DFT results

Rb2Pb2Ti2O7 (space group No. 164)
functional: G0W0 with the Bethe-Salpeter equation (from r2SCAN)
lowest G₀W₀-BSE excitation energy at Q = 0: 4.56 eV
theoretical exciton binding energy Eb accounted for in the optical band gap: 0.76 eV